Simulation summary

| Compound | Space group | System | Functional | Remark | Result | measured |
|---|---|---|---|---|---|---|
| RhAl | P-6m2 | - | PET-OMat-S (machine-learned potential) | without LO-TO splitting | highest zone-center phonon frequency 349 cm-1 | - |
| monoclinic KFeSSe | #9 | ε<sub>biax</sub> = +3.6% in the (001) plane | DFT-PBEsol | not the ground state | net magnetic moment 0.7 μB/atom | - |
| tetragonal SnSiO<sub>4</sub> | #109 | - | SevenNet-l3i5 (machine-learned potential) | - | volume 10 Å³/atom | - |
| monoclinic Al<sub>6</sub>PAs<sub>5</sub> | #6 | -4.5% biaxial strain in (001), no Poisson relaxation | rSCAN | - | mean electron effective mass 0.29 m_e | - |
| hexagonal SiIn | #186 | - | DFT-PBE | - | density 4.309 g/cm³; mean distance to the nearest neighbour 2.594 Å; lattice constant a 4.058 Å; lattice constant c 7.722 Å; shortest distance from In to another atom 2.594 Å | - |
| Zr2GeSiO8 | I-4 | +3% biaxial strain in the (110) plane, other dimensions held | GLLB-SC | - | calculated band gap 6.5 eV | - |
| tetragonal InAl<sub>2</sub>P<sub>3</sub> | #119 | - | GLLB-SC | - | calculated band gap 2.7 eV | - |
| cubic Ru<sub>2</sub>NiAl | #225 | at a pressure of 6 GPa | vdW-DF-cx | - | calculated band gap 0.0 eV | - |
| monoclinic ZrNb<sub>3</sub>C<sub>2</sub>N<sub>2</sub> | #6 | - | LAK | doubtful: it includes the strain energy of another functional's geometry | formation energy -0.7 eV/atom | - |
| orthorhombic AlTiBi<sub>2</sub>O<sub>6</sub> | No. 38 | uniaxially strained by +2% along [010] | DFT-PBEsol | - | volume 12 Å³/atom | - |
| wurtzite CdS | P63mc | -2.4% uniaxial strain along [11-20] | WC | - | calculated smallest direct gap 1.189 eV | unstrained CdS (P63mc): band gap = 2.45 eV (298 K) |
| monoclinic InGaTeSe | #10 | at a pressure of 1 GPa | DFT-r2SCAN | - | lattice constant a 7.101 Å; lattice constant b 4.170 Å; lattice constant c 10.23 Å; density 6.430 g/cm³; mean distance to the nearest neighbour 2.872 Å; shortest distance from Se to its first shell of neighbours 2.841 Å | - |
| monoclinic Ge<sub>3</sub>SnO<sub>8</sub> | #12 | - | DFT-r2SCAN | - | density 6.425 g/cm³; mean distance to the nearest neighbour 1.903 Å; lattice constant a 8.956 Å; lattice constant b 5.940 Å; lattice constant c 4.514 Å; β of the conventional cell 90.81 ° | - |
| cubic Al<sub>4</sub>Sb<sub>3</sub>As | #215 | - | DFT-PBE | - | elastic constant C44 38.90 GPa | - |
| orthorhombic TiIrSi<sub>4</sub> | #38 | - | DFT-PBEsol | - | formation energy -0.4 eV/atom | - |
| monoclinic Cr<sub>3</sub>Sn<sub>2</sub>O<sub>9</sub> | #9 | - | PBE+U | - | largest spin moment on one atom 2.940 μB | - |